Simulation summary

We ran r2SCAN ΔSCF on r2SCAN+rVV10 geometries on a surface Zr atom (bonded to 7 O; 1.6 Å below the adsorbate-free surface's top heavy atom) beside reacted H2O2 (split into HO2 (on Zr) and H (on O)) on hydroxylated (1̄11) surface of monoclinic ZrO₂ with 4.5 bridging OH groups per nm² (adsorbed at an areal density of 0.75/nm²) (remark: its lab check passed, but had no case like this; its calibration, in a metal, may not carry over; other products may be lower; less sure for a transition metal in a compound) and found that its Zr 3d5/2 BE (vs. E_vac of the adsorbate-free surface, one-point calibration to experiment) is 185.91 eV.

We ran PBEsol ΔSCF on r2SCAN+rVV10 geometries on a Zr atom (bonded to 4 N, and to 3 Rh of the surface) of intact adsorbed Zr(NMe2)4 on pristine Rh(111) (adsorbed at an areal density of 1.01/nm²) (remark: its lab check passed, but had no case like this; its calibration, in a metal, may not carry over; less sure for a transition metal in a compound) and found that its Zr 3d5/2 core-electron binding energy (CEBE) from E_F on a scale anchored to one measured line is 179.75 eV.

When a Zr atom (bonded to 4 N, and to 3 O of the surface) of intact adsorbed Zr(NMe2)4 on bare α-Al2O3(0001) (coverage 0.73 per nm²) is calculated with HSE06 ΔSCF on r2SCAN+rVV10 geometries (remark: its lab check passed, but had no case like this; its calibration, in a metal, may not carry over; less sure for a transition metal in a compound), the Zr 3d5/2 BE (vs. E_vac of the adsorbate-free surface, one-point calibration to experiment) is 187.03 eV.

We ran r2SCAN ΔSCF on r2SCAN+rVV10 geometries on a Zr atom (bonded to 3 N and 5 C, and to O of the surface) of intact adsorbed ZrCp(NMe2)3 on Ru(0001) slab with an ordered (2×2) overlayer of O adatoms in threefold hcp positions (¼ monolayer) (adsorbed at an areal density of 0.99/nm²) (remark: its lab check passed, but had no case like this; its calibration, in a metal, may not carry over; less sure for a transition metal in a compound) and found that its Zr 3d5/2 core-electron binding energy (CEBE) from E_F on a scale anchored to one measured line is 180.63 eV.

When a Zr atom (bonded to 4 I) of gaseous zirconium tetraiodide (ZrI4) (one molecule in free space) is calculated with RPBE ΔSCF on r2SCAN+rVV10 geometries (remark: its lab check passed, but lacked some of these elements; its calibration, in a metal, may not carry over; less sure for a transition metal in a compound), the vacuum-referenced Zr 3d5/2 core-level binding energy calibrated against one experimental peak is 187.68 eV.

We ran PBEsol ΔSCF on r2SCAN+rVV10 geometries on a Zr atom (bonded to 4 N, and to O of the surface) of intact adsorbed Zr(NMe2)4 on amorphous InGaZnO4 with 6.9 OH per nm² (coverage 0.86 per nm²) (remark: its lab check passed, but had no case like this; one small patch, and a learned potential made the glass; the surface is metastable, as it has a lower form; its calibration, in a metal, may not carry over; at best metastable, as a reacted form is lower; less sure for a transition metal in a compound) and found that its Zr 3d5/2 BE (vs. E_vac of the adsorbate-free surface, one-point calibration to experiment) is 185.08 eV.

We ran PBEsol ΔSCF on r2SCAN+rVV10 geometries on a Zr atom (in Cl3Zr; bonded to 3 Cl, and to O of the surface) of reacted ZrCl4 (split into Cl3Zr (on O) and Cl (on Si)) on SiO₂ (amorphous, Si-CH₃ coverage 4.1 nm⁻²) (adsorbed at an areal density of 0.69/nm²) (remark: its lab check passed, but had no case like this; one small patch, and a learned potential made the glass; its calibration, in a metal, may not carry over; other products may be lower; less sure for a transition metal in a compound) and found that its Zr 3d5/2 BE (vs. E_vac of the adsorbate-free surface, one-point calibration to experiment) is 187.46 eV.

When a Zr atom (bonded to 3 N and 5 C) of gaseous (cyclopentadienyl)tris(dimethylamido)zirconium (ZrCp(NMe2)3) (isolated molecule) is calculated with r2SCAN ΔSCF on r2SCAN+rVV10 geometries (remark: its lab check passed, but lacked some of these elements; its calibration, in a metal, may not carry over; less sure for a transition metal in a compound), the vacuum-referenced Zr 3d5/2 core-level binding energy calibrated against one experimental peak is 185.46 eV.

We ran r2SCAN ΔSCF on r2SCAN+rVV10 geometries on a Zr atom (bonded to 4 Br) of gaseous zirconium tetrabromide (ZrBr4) (isolated molecule) (remark: its lab check passed, but lacked some of these elements; its calibration, in a metal, may not carry over; less sure for a transition metal in a compound) and found that its vacuum-referenced Zr 3d5/2 core-level binding energy calibrated against one experimental peak is 188.80 eV.

We ran PBEsol ΔSCF on r2SCAN+rVV10 geometries on a Zr atom (bonded to 4 N, and to 3 Co of the surface) of intact adsorbed Zr(NEtMe)4 on clean CoSi₂(111) with the surface stacking sequence Si/Co/Si (adsorbed at an areal density of 0.91/nm²) (remark: its lab check passed, but had no case like this; its calibration, in a metal, may not carry over; less sure for a transition metal in a compound) and found that its Zr 3d5/2 core-electron binding energy (CEBE) from E_F on a scale anchored to one measured line is 180.31 eV.

We ran r2SCAN ΔSCF on r2SCAN+rVV10 geometries on a Zr atom (in Cl3Zr; bonded to 3 Cl, and to 2 O of the surface) of the adsorbed product of the step O-H* + ZrCl4 → O-ZrCl3* + HCl on ZnO(0001) (wurtzite, hydroxylated, 5.6 bridging OH/nm²) (adsorbed at an areal density of 0.92/nm²) (remark: its lab check passed, but had no case like this; the slab has an unscreened polarization field; the slab's own field lowers the top's lines by roughly 0.2 eV against the substrate's; its calibration, in a metal, may not carry over; the product may have lower forms; less sure, as electrons probably drifted into a level that the hole pulls down; less sure for a transition metal in a compound) and found that its Zr 3d5/2 BE (vs. E_vac of the adsorbate-free surface, one-point calibration to experiment) is 184.75 eV.

When a Zr atom (bonded to 4 Cl, and to 2 O of the surface) of intact adsorbed ZrCl4 on OH-terminated m-HfO₂(1̄11) (terminal OH: 2.3 nm⁻², bridging OH: 2.3 nm⁻²) (adsorbed at an areal density of 0.76/nm²) is calculated with r2SCAN ΔSCF on r2SCAN+rVV10 geometries (remark: its lab check passed, but had no case like this; its calibration, in a metal, may not carry over; at best metastable, as a reacted form is lower; a bond of the surface opens; less sure for a transition metal in a compound), the Zr 3d5/2 BE (vs. E_vac of the adsorbate-free surface, one-point calibration to experiment) is 187.38 eV.

When a Zr atom (bonded to O and 11 C) of gaseous methoxo(methyl)bis(methylcyclopentadienyl)zirconium (Zr(MeCp)2Me(OMe)) (one molecule in free space) is calculated with r2SCAN ΔSCF on r2SCAN+rVV10 geometries (remark: its lab check passed, but lacked some of these elements; its calibration, in a metal, may not carry over; less sure for a transition metal in a compound), the vacuum-referenced Zr 3d5/2 core-level binding energy calibrated against one experimental peak is 185.80 eV.

When a Zr atom (bonded to 4 O) of gaseous tetramethoxozirconium (Zr(OMe)4) (one molecule in free space) is calculated with r2SCAN ΔSCF on r2SCAN+rVV10 geometries (remark: its lab check passed, but lacked some of these elements; its calibration, in a metal, may not carry over; less sure for a transition metal in a compound), the vacuum-referenced Zr 3d5/2 core-level binding energy calibrated against one experimental peak is 186.91 eV.